Simulation summary

We ran HSE on the germanium-yttrium pair (GeAl–YAl) in alpha-aluminum(III) oxide (defect charge 0, electron spin 1/2, point symmetry ~C3) (remark: this charge is never the stable one) and found that its N↑ − N↓ summed over all Al atoms is 0.02 electrons, its N↑ − N↓ summed over all Ge atoms is 0.39 electrons, its N↑ − N↓ summed over all O atoms is 0.59 electrons and its N↑ − N↓ summed over all Y atoms is 0.00 electrons.

When the gallium-magnesium pair (GaAl–MgAl) in wurtzite aluminium nitride (0 charge state, S = 1/2, symmetry close to Cs) is calculated with r2SCAN on HSE06 geometries, the N↑ − N↓ summed over all Al atoms is -0.01 electrons, the N↑ − N↓ summed over all Ga atoms is -0.01 electrons, the N↑ − N↓ summed over all Mg atoms is 0.02 electrons and the N↑ − N↓ summed over all N atoms is 0.99 electrons.

When the aluminum-titanium pair (AlSi–TiHf) in zircon-type hafnium(IV) silicate (defect charge +2, electron spin 3/2, point symmetry ~C1) is calculated with DD-PBE0 on HSE06 geometries, the N↑ − N↓ summed over all Al atoms is -0.01 electrons, the N↑ − N↓ summed over all Hf atoms is -0.04 electrons, the N↑ − N↓ summed over all O atoms is 3.09 electrons, the N↑ − N↓ summed over all Si atoms is -0.01 electrons and the N↑ − N↓ summed over all Ti atoms is -0.04 electrons.